Within r2SCAN, SrY2AgAu2In3 (Amm2, no. 38) is found to have a stiffness coefficient c11 of 84.7 GPa, a stiffness coefficient c12 of 62.4 GPa, a stiffness coefficient c13 of 61.0 GPa, a stiffness coefficient c22 of 117 GPa, a stiffness coefficient c23 of 44.8 GPa and a stiffness coefficient c33 of 117 GPa.

Within r2SCAN, the nickel aluminum silicide Ni5Al2Si (Pbam, no. 55) is found to have a stiffness coefficient c44 of 90.9 GPa, a stiffness coefficient c55 of 84.0 GPa and a stiffness coefficient c66 of 28.2 GPa.

Within r2SCAN, Hf4TaZn3 (P4/mmm) is found to have a stiffness coefficient c11 of 150 GPa, a stiffness coefficient c12 of 122 GPa, a stiffness coefficient c13 of 116 GPa, a stiffness coefficient c33 of 150 GPa, a stiffness coefficient c44 of 94.0 GPa and a stiffness coefficient c66 of 71.1 GPa.

Within r2SCAN+rVV10, the lanthanum yttrium indium telluride LaY2In3Te6 (C2/m, no. 12) is found to have a stiffness coefficient c44 of 29.0 GPa, a stiffness coefficient c55 of 29.0 GPa, a stiffness coefficient c66 of 21.3 GPa, a stiffness coefficient c15 of -12.7 GPa, a stiffness coefficient c25 of 12.7 GPa and a stiffness coefficient c35 of 0.1 GPa.

the Ti-Rh-Cu compound TiRhCu (I4mm, no. 107) was studied in r2SCAN, where its stiffness coefficient c11 equals 218 GPa, its stiffness coefficient c12 equals 198 GPa, its stiffness coefficient c13 equals 141 GPa, its stiffness coefficient c33 equals 283 GPa, its stiffness coefficient c44 equals 83.9 GPa and its stiffness coefficient c66 equals 127 GPa.

Within r2SCAN, the calcium indium germanide Ca2InGe2 (P4/mbm, no. 127) is found to have a stiffness coefficient c11 of 85.4 GPa, a stiffness coefficient c12 of 41.7 GPa, a stiffness coefficient c13 of 26.6 GPa, a stiffness coefficient c33 of 105 GPa, a stiffness coefficient c44 of 43.8 GPa and a stiffness coefficient c66 of 44.4 GPa.

Within r2SCAN, Cd2GeSiP4 (I-4) is found to have a stiffness coefficient c16 of 0.6 GPa.

the barium magnesium gallium nitride BaMg2Ga2N4 (Cm, no. 8) was studied in r2SCAN, where its stiffness coefficient c44 equals 85.2 GPa, its stiffness coefficient c55 equals 92.7 GPa, its stiffness coefficient c66 equals 88.1 GPa, its stiffness coefficient c15 equals 7.6 GPa, its stiffness coefficient c25 equals 1.5 GPa and its stiffness coefficient c35 equals -10.2 GPa.

C7H7ClN2 (Cc, no. 9) was studied in r2SCAN+rVV10, where its stiffness coefficient c44 equals 7.3 GPa, its stiffness coefficient c55 equals 10.7 GPa, its stiffness coefficient c66 equals 13.0 GPa, its stiffness coefficient c15 equals -7.3 GPa, its stiffness coefficient c25 equals -4.3 GPa and its stiffness coefficient c35 equals -0.7 GPa.

C17H13FO2 (P-1) was studied in r2SCAN+rVV10, where its stiffness coefficient c44 equals 10.1 GPa, its stiffness coefficient c55 equals 6.2 GPa, its stiffness coefficient c66 equals 6.6 GPa, its stiffness coefficient c14 equals 2.9 GPa, its stiffness coefficient c15 equals -0.4 GPa and its stiffness coefficient c16 equals 2.6 GPa.

the Ca-Au-In compound Ca6AuIn5 (Cmmm, no. 65) was studied in r2SCAN, where its stiffness coefficient c11 equals 77.8 GPa, its stiffness coefficient c12 equals 10.1 GPa, its stiffness coefficient c13 equals 34.9 GPa, its stiffness coefficient c22 equals 78.8 GPa, its stiffness coefficient c23 equals 31.5 GPa and its stiffness coefficient c33 equals 51.8 GPa.

Within r2SCAN+U+rVV10, C6H12CaMnO12 (C2/c) is found to have a stiffness coefficient c44 of 17.6 GPa, a stiffness coefficient c55 of 9.4 GPa, a stiffness coefficient c66 of 12.3 GPa, a stiffness coefficient c15 of -3.2 GPa, a stiffness coefficient c25 of 5.0 GPa and a stiffness coefficient c35 of -0.9 GPa.

the yttrium manganese tungsten oxide YMnW2O8 (P1, no. 1) was studied in r2SCAN+U, where its stiffness coefficient c44 equals 45.1 GPa, its stiffness coefficient c55 equals 41.2 GPa, its stiffness coefficient c66 equals 50.3 GPa, its stiffness coefficient c14 equals 12.0 GPa, its stiffness coefficient c15 equals -9.9 GPa and its stiffness coefficient c16 equals -20.3 GPa.

the Sr-Mg-Pd-In compound SrMgPd2In4 (Amm2, no. 38) was studied in r2SCAN, where its stiffness coefficient c11 equals 96.1 GPa, its stiffness coefficient c12 equals 63.6 GPa, its stiffness coefficient c13 equals 46.4 GPa, its stiffness coefficient c22 equals 104 GPa, its stiffness coefficient c23 equals 41.9 GPa and its stiffness coefficient c33 equals 102 GPa.

the molybdenum ruthenium silicide MoRuSi (Pnma, no. 62) was studied in r2SCAN, where its stiffness coefficient c44 equals 94.5 GPa, its stiffness coefficient c55 equals 126 GPa and its stiffness coefficient c66 equals 124 GPa.

Within r2SCAN, the strontium copper oxide Sr3Cu2O5 (Immm, no. 71) is found to have a stiffness coefficient c11 of 171 GPa, a stiffness coefficient c12 of 51.2 GPa, a stiffness coefficient c13 of 51.8 GPa, a stiffness coefficient c22 of 229 GPa, a stiffness coefficient c23 of 102 GPa and a stiffness coefficient c33 of 236 GPa.